Calculated properties

We ran r²SCAN+U on BiWO2 (space group R-3m) and found that its DOS at EF is 0.13 per eV per atom. We ran r²SCAN on orthorhombic Sc7Ge2Te2 (space group Imm2) and found that its DOS at EF is 0.55 per eV per atom.